Calculated properties

r2SCAN + spin-orbit coupling gives holes in KHCO3 (space group P21/c) (remark: The holes are so heavy that they may hop rather than move in bands, which the calculation assumes) a Seebeck coefficient α for a doping density of 1e+18/cm³ at 600 K of 777 μV K⁻¹, a Seebeck coefficient α for a doping density of 1e+19/cm³ at 600 K of 579 μV K⁻¹, a Seebeck coefficient α for a doping density of 1e+20/cm³ at 600 K of 381 μV K⁻¹ and a Seebeck coefficient α for a doping density of 1e+21/cm³ at 600 K of 182 μV K⁻¹.
HSE06 + spin-orbit coupling predicts that conduction electrons in Ge(PO₄)F (space group Pnma) has a peak τ-scaled power factor σS²/τ at 300 K of 3.1 ×10¹⁰ W/(m K² s), a peak τ-scaled power factor σS²/τ at 600 K of 8.5 ×10¹⁰ W/(m K² s) and a peak τ-scaled power factor σS²/τ at 900 K of 15 ×10¹⁰ W/(m K² s).
HSE06 + spin-orbit coupling predicts that electrons in AgCuTiTe3 (space group C2/m) has a Seebeck coefficient α for a doping density of 1e+18/cm³ at 600 K of -41 μV K⁻¹, a Seebeck coefficient α for a doping density of 1e+19/cm³ at 600 K of -385 μV K⁻¹, a Seebeck coefficient α for a doping density of 1e+20/cm³ at 600 K of -234 μV K⁻¹ and a Seebeck coefficient α for a doping density of 1e+21/cm³ at 600 K of -48 μV K⁻¹.
DFT-r2SCAN gives rutile-type IrO₂ (at 300 K) a median speed of the phonons responsible for heat conduction along the hardest heat-flow direction of 2.6 km/s and a median lifetime of heat-carrying phonons along the direction of lowest thermal conductivity of 55 ps.
DFT-r2SCAN predicts that Ga₂GeS (space group I4̄2d) has an average vibrational frequency of the gallium atoms of 162 cm-1, an average vibrational frequency of the germanium atoms of 191 cm-1 and an average vibrational frequency of the sulfur atoms of 240 cm-1.
DFT-r2SCAN predicts that K₂O₂ (space group Cmce) (at 300 K) has a lattice thermal conductivity κL in the a direction of 3.3 W m-1 K-1, a lattice thermal conductivity along the b axis of 3.0 W m-1 K-1 and a phonon thermal conductivity parallel to c of 3.3 W m-1 K-1.
DFT-r2SCAN gives YSc5N6 (space group C2/m) a strongest IR peak position of 234 cm-1, an intensity of the strongest IR band of 6730 km/mol, a total IR intensity of 28222 km/mol and a highest infrared-active longitudinal optical mode frequency of 647 cm-1.
DFT-r2SCAN gives NaScS₂ (space group R3̄m) a heat of formation of -2.02 eV per atom.